α-cristobalite SiO₂(101) slab bearing 4.9 single silanols (≡Si-OH) per square nanometer of surface, band of the O-H stretch of weakly hydrogen-bonded OH bonded to Si (one mode per cell) at the reacting site after the step O-Ru(C5H5)(CO)2* + H2O → O-Ru(OH)(CO)2* + CpH (earlier: RuCpEt(CO)2 binds at O-H and loses Et as C2H6), supercell cross-section 1.6 nm² by PBEsol (remark: the product may have lower forms) => average interatomic distance in the bonds that stretch 0.983 Å